Calculated properties

According to r2SCAN meta-GGA, intermetallic WRh5 (Cmmm, orthorhombic) has a Fermi-level DOS projected onto W 5d orbitals (per eV per W atom) of 0.35 and a Fermi-level DOS projected onto Rh 4d orbitals (per eV per Rh atom) of 0.71.
At the r2SCAN meta-GGA level, Zr12In3Sb (Pmmm) shows a Fermi-level DOS projected onto Zr 4d orbitals (per eV per Zr atom) of 1.07, a Fermi-level DOS projected onto In 5s orbitals (per eV per In atom) of 0.034, a Fermi-level DOS projected onto In 5p orbitals (per eV per In atom) of 0.30, a Fermi-level DOS projected onto Sb 5s orbitals (per eV per Sb atom) of 0.032 and a Fermi-level DOS projected onto Sb 5p orbitals (per eV per Sb atom) of 0.25.
At the r2SCAN meta-GGA level, intermetallic ZrFe6Sn6 (P6/mmm, hexagonal) shows a Fermi-level DOS projected onto Zr 4d orbitals (per eV per Zr atom) of 0.80, a Fermi-level DOS projected onto Fe 3d orbitals (per eV per Fe atom) of 0.24, a Fermi-level DOS projected onto Sn 5s orbitals (per eV per Sn atom) of 0.019 and a Fermi-level DOS projected onto Sn 5p orbitals (per eV per Sn atom) of 0.080.
At the r2SCAN meta-GGA level, intermetallic BaSrAgAu (Amm2, orthorhombic) shows a Fermi-level DOS projected onto Ba 5d orbitals (per eV per Ba atom) of 0.97, a Fermi-level DOS projected onto Sr 4d orbitals (per eV per Sr atom) of 0.67, a Fermi-level DOS projected onto Ag 4d orbitals (per eV per Ag atom) of 0.029 and a Fermi-level DOS projected onto Au 5d orbitals (per eV per Au atom) of 0.038.
According to r2SCAN+rVV10, Y6GeSb2Se3 (C2/m, monoclinic) has a Fermi-level DOS projected onto Y 4d orbitals (per eV per Y atom) of 0.47, a Fermi-level DOS projected onto Ge 4s orbitals (per eV per Ge atom) of 0.002, a Fermi-level DOS projected onto Ge 4p orbitals (per eV per Ge atom) of 0.089, a Fermi-level DOS projected onto Sb 5s orbitals (per eV per Sb atom) of 0.003, a Fermi-level DOS projected onto Sb 5p orbitals (per eV per Sb atom) of 0.096 and a Fermi-level DOS projected onto Se 4p orbitals (per eV per Se atom) of 0.057.
At the r2SCAN meta-GGA level, Zr3NiIrCuAl3 (P-6) shows a Fermi-level DOS projected onto Zr 4d orbitals (per eV per Zr atom) of 0.45, a Fermi-level DOS projected onto Ni 3d orbitals (per eV per Ni atom) of 0.18, a Fermi-level DOS projected onto Ir 5d orbitals (per eV per Ir atom) of 0.22, a Fermi-level DOS projected onto Cu 3d orbitals (per eV per Cu atom) of 0.089 and a Fermi-level DOS projected onto Al 3p orbitals (per eV per Al atom) of 0.16.
At the r2SCAN meta-GGA level, YRh4Ge2 (Pnma) shows a Fermi-level DOS projected onto Y 4d orbitals (per eV per Y atom) of 0.21, a Fermi-level DOS projected onto Rh 4d orbitals (per eV per Rh atom) of 0.47, a Fermi-level DOS projected onto Ge 4s orbitals (per eV per Ge atom) of 0.019 and a Fermi-level DOS projected onto Ge 4p orbitals (per eV per Ge atom) of 0.15.
At the r2SCAN meta-GGA level, vanadium gallium nitride (V3Ga2N) (P4132, cubic) shows a Fermi-level DOS projected onto V 3d orbitals (per eV per V atom) of 0.81, a Fermi-level DOS projected onto Ga 4s orbitals (per eV per Ga atom) of 0.016, a Fermi-level DOS projected onto Ga 4p orbitals (per eV per Ga atom) of 0.060 and a Fermi-level DOS projected onto N 2p orbitals (per eV per N atom) of 0.060.
At the r2SCAN meta-GGA level, intermetallic BaZn2Ga2 (P4/nmm, tetragonal) shows a Fermi-level DOS projected onto Ba 5d orbitals (per eV per Ba atom) of 0.58, a Fermi-level DOS projected onto Zn 3d orbitals (per eV per Zn atom) of 0.014, a Fermi-level DOS projected onto Ga 4s orbitals (per eV per Ga atom) of 0.042 and a Fermi-level DOS projected onto Ga 4p orbitals (per eV per Ga atom) of 0.55.
At the r2SCAN meta-GGA level, intermetallic LaCuAu11 (C2/m, monoclinic) shows a Fermi-level DOS projected onto La 5d orbitals (per eV per La atom) of 0.58, a Fermi-level DOS projected onto La 4f orbitals (per eV per La atom) of 0.094, a Fermi-level DOS projected onto Cu 3d orbitals (per eV per Cu atom) of 0.12 and a Fermi-level DOS projected onto Au 5d orbitals (per eV per Au atom) of 0.075.
According to r2SCAN meta-GGA, intermetallic BaZnIn3 (I-4m2, tetragonal) has a Fermi-level DOS projected onto Ba 5d orbitals (per eV per Ba atom) of 0.36, a Fermi-level DOS projected onto Zn 3d orbitals (per eV per Zn atom) of 0.008, a Fermi-level DOS projected onto In 5s orbitals (per eV per In atom) of 0.031 and a Fermi-level DOS projected onto In 5p orbitals (per eV per In atom) of 0.36.
At the r2SCAN+U+rVV10 level, indium chromium bromide (In4CrBr7) (C2/m, monoclinic) shows a Fermi-level DOS projected onto In 5s orbitals (per eV per In atom) of 0.39, a Fermi-level DOS projected onto In 5p orbitals (per eV per In atom) of 0.023, a Fermi-level DOS projected onto Cr 3d orbitals (per eV per Cr atom) of 0.21 and a Fermi-level DOS projected onto Br 4p orbitals (per eV per Br atom) of 0.16.